DFT results

formula; space group; case; functional; result; experimental value
Ni₂PtAg₃Bi₆; R-3, #148; -; r2SCAN; "density 11.25 g/cm³; mean distance to the nearest neighbour 2.768 Å; lattice constant a 7.542 Å; lattice constant c 17.00 Å; mean distance from Pt to its 8 nearest neighbours 2.847 Å; mean distance from Ni to its 8 nearest neighbours 2.760 Å"; -
Ta₄Nb₄NiPd₃; I4mm, #107; -; PBEsol; "density 12.56 g/cm³; mean distance to the nearest neighbour 2.706 Å; lattice constant a 4.607 Å; lattice constant c 18.36 Å; mean distance from Pd to its 14 nearest neighbours 2.907 Å; mean distance from Ni to its 14 nearest neighbours 2.895 Å"; -
AgZn₂AlS₄; I-42m, #121; -; r2SCAN; "density 4.012 g/cm³; mean distance to the nearest neighbour 2.314 Å; lattice constant a 5.538 Å; lattice constant c 10.63 Å; mean distance from the Zn site to its 4 nearest neighbours 2.349 Å"; -
ordered Al₀.₂₅In₀.₇₅Se; Pm-3m, #221; -; PBEsol; "density 6.095 g/cm³; mean distance to the nearest neighbour 2.861 Å; lattice constant a 5.721 Å; mean distance from the Se site to its 6 nearest neighbours 2.861 Å"; -
Zn₂SnS₄; I-4, #82; -; r2SCAN; "density 4.002 g/cm³; mean distance to the nearest neighbour 2.350 Å; lattice constant a 5.374 Å; lattice constant c 10.85 Å; mean distance from the S site to its 3 nearest neighbours 2.367 Å"; -
HgNi; Pm-3m, #221; -2.25% (001) biaxial strain; r2SCAN; "density 14.31 g/cm³; mean distance to the nearest neighbour 2.696 Å; shortest distance from Hg to its first shell of neighbours 2.696 Å; longest distance from Hg to its first shell of neighbours 2.696 Å; strain normal to the (001) plane 4.628 %"; unstrained HgNi (AuCu (L1_0) type, P4/mmm): density = 15.4 g/cm³ (X-ray density, X-ray diffraction)
InGa₃PSb₃; Pmm2, #25; -; HSE06; "density 5.337 g/cm³; mean distance to the nearest neighbour 2.539 Å; lattice constant a 4.303 Å; lattice constant b 8.564 Å; lattice constant c 6.080 Å; mean distance from Sb to its 4 nearest neighbours 2.678 Å"; -
WNb2S2Se4; P3m1; -; r²SCAN+rVV10; "density 6.691 g/cm³; mean distance to the nearest neighbour 2.526 Å; lattice constant a 3.401 Å; lattice constant c 18.57 Å; mean distance from the W site to its 6 nearest neighbours 2.497 Å"; -
Ti₂Ru₄RhAl₃; P4mm, #99; -; r2SCAN; "density 8.256 g/cm³; mean distance to the nearest neighbour 2.595 Å; lattice constant a 3.028 Å; lattice constant c 15.00 Å; mean distance from the Rh site to its 14 nearest neighbours 2.808 Å"; -
Mg₆S₃OSe₂; P1, #1; -; HSE06; "density 2.685 g/cm³; mean distance to the nearest neighbour 2.276 Å; lattice constant a 6.760 Å; lattice constant b 6.768 Å; lattice constant c 6.829 Å; mean distance from S to its 4 nearest neighbours 2.449 Å"; -
LaCuGa₂; R-3m, #166; -; r2SCAN; "density 6.823 g/cm³; mean distance to the nearest neighbour 2.676 Å; lattice constant a 4.182 Å; lattice constant c 16.48 Å; mean distance from the Cu site to its 6 nearest neighbours 2.512 Å"; -
Ag₂SnSTe₂; Cmc2₁, #36; -; r2SCAN; "density 5.700 g/cm³; mean distance to the nearest neighbour 2.601 Å; lattice constant a 13.45 Å; lattice constant b 7.564 Å; lattice constant c 7.124 Å; mean distance from the Sn site to its 4 nearest neighbours 2.632 Å"; -
HfZrMoAu; F-43m, #216; -; r2SCAN; "density 12.43 g/cm³; mean distance to the nearest neighbour 2.901 Å; lattice constant a 6.700 Å; mean distance from the Au site to its 8 nearest neighbours 2.901 Å"; -
Sc4AlN5; I4/m; -; r2SCAN; "density 4.220 g/cm³; mean distance to the nearest neighbour 2.162 Å; lattice constant a 6.988 Å; lattice constant c 4.461 Å; mean distance from the Al site to its 6 nearest neighbours 2.163 Å"; -
K₂BiF₆; P-3m1, #164; -; r2SCAN; "density 4.526 g/cm³; mean distance to the nearest neighbour 2.269 Å; lattice constant a 6.110 Å; lattice constant c 4.552 Å; mean distance from K to its 12 nearest neighbours 2.952 Å"; -
Ag₂Cu₃; R-3m, #166; -; r2SCAN; "density 9.048 g/cm³; mean distance to the nearest neighbour 2.526 Å; lattice constant a 4.856 Å; lattice constant c 10.96 Å; mean distance from the Ag site to its 13 nearest neighbours 2.796 Å"; -
Hf₂PS₂; R-3m, #166; -; r²SCAN+D3(BJ); "density 7.388 g/cm³; mean distance to the nearest neighbour 2.550 Å; lattice constant a 3.634 Å; lattice constant c 26.66 Å; mean distance from the S site to its 3 nearest neighbours 2.537 Å"; -
Mo3Se4Te2; P-3m1; -; r²SCAN+rVV10; "density 7.123 g/cm³; mean distance to the nearest neighbour 2.585 Å; lattice constant a 3.368 Å; lattice constant c 20.38 Å; mean distance from the Mo site to its 6 nearest neighbours 2.610 Å"; -
Ag₃Zn; I4/mmm, #139; -; r2SCAN; "density 9.805 g/cm³; mean distance to the nearest neighbour 2.853 Å; lattice constant a 4.047 Å; lattice constant c 8.044 Å; mean distance from the Ag site to its 12 nearest neighbours 2.856 Å"; -
Al₂Ge; P-3m1, #164; -; r²SCAN+D3(BJ); "density 3.714 g/cm³; mean distance to the nearest neighbour 2.565 Å; lattice constant a 3.808 Å; lattice constant c 4.507 Å; mean distance from the Ge site to its 6 nearest neighbours 2.565 Å"; -
Ti₄Ru₃Al; P4/mmm, #123; -; PBEsol; "density 7.472 g/cm³; mean distance to the nearest neighbour 2.636 Å; lattice constant a 3.069 Å; lattice constant c 12.31 Å; mean distance from the Ti site to its 12 nearest neighbours 2.787 Å"; -
Zr₂Mg; I4/mmm, #139; -; r2SCAN; "density 4.919 g/cm³; mean distance to the nearest neighbour 3.077 Å; lattice constant a 3.077 Å; lattice constant c 14.74 Å; mean distance from the Mg site to its 12 nearest neighbours 3.267 Å"; -
Sc₃GaAl₂N₆; P-3m1, #164; -; r2SCAN; "density 4.718 g/cm³; mean distance to the nearest neighbour 2.133 Å; lattice constant a 3.066 Å; lattice constant c 14.81 Å; mean distance from the Ga site to its 6 nearest neighbours 2.133 Å"; -
ordered MgS₀.₂₅Se₀.₇₅; Pmmm, #47; -; PBEsol; "density 3.894 g/cm³; mean distance to the nearest neighbour 2.666 Å; lattice constant a 3.804 Å; lattice constant b 5.387 Å; lattice constant c 7.619 Å; mean distance from the Mg site to its 6 nearest neighbours 2.693 Å"; -